Crystal  Space group  System  Method  Remark  Result
trigonal In$_{3}$PAs$_{2}$  P3m1  (11$\bar{2}$0) surface plane, 6.5-Å-thick slab  DFT (PBE)  -  surface formation energy 0.52 J m⁻²
rhombohedral InGaAsBi  R3m  (11$\bar{2}$0) surface plane, 13.2-Å-thick slab  r2SCAN+D4  doubtful: it includes the strain energy of another functional's geometry  surface formation energy 0.55 J m⁻²
monoclinic Sn$_{3}$SiGe$_{2}$C$_{6}$  Cm  substitutional boron impurity at the germanium site ($\mathrm{B_{Ge}}$), sublattice concentration 1/6  PET-OMat-S (machine-learned potential)  doubtful: the cell isn't fully relaxed  substitutional energy 1.57 eV
monoclinic ThTe$_{2}$I$_{2}$  C2/m  2D slab, 2-layer  DFT (PBEsol)  -  CBM depth below vacuum 4.34 eV
orthorhombic ZnBi  Pbca  (010) surface plane, 7.9-Å-thick slab  r2SCAN+D3(BJ)  -  calculated minimum vertical band gap 0.635 eV
tetragonal LaSi$_{2}$TaO$_{8}$  I$\bar{4}$m2  (100) surface plane, 3.4-Å-thick slab  DFT (r2SCAN)  -  E$_{vac}$ − E$_{VBM}$ 6.91 eV
cubic elemental tantalum  Im$\bar{3}$m  hafnium at a substitutional site ($\mathrm{Hf_{Ta}}$), x_Hf = 3.12%  DFT (PBE)  -  density of states within about 0.4 eV of the Fermi energy 1.332 states/eV per atom
AlInGa4As6  Cm  -  DFT (PBEsol)  -  mean atomic volume 23.5 Å³ per atom
tetragonal thorium diantimonide  P4/nmm  (100) surface plane, 6.5-Å-thick slab  DFT (r2SCAN)  -  surface formation energy 1.10 J m⁻²
trigonal Mg$_{2}$SnZn$_{9}$O$_{12}$  P31m  -  DFT-LDA  doubtful  hole conductivity effective mass (directional harmonic mean) 2.107 m_0
monoclinic Mg$_{2}$Zn  C2/m  -  DFT-LDA  doubtful: it includes the strain energy of another functional's geometry  ΔE$_{f}$ 0.02 eV per atom
nickel monogermanide  -  thin (001)-oriented layer, ≈9 Å thick, Ge → Al substitution at the outermost Ge sites  DFT (PBEsol)  -  calculated E$_{gap}$ 0.00 eV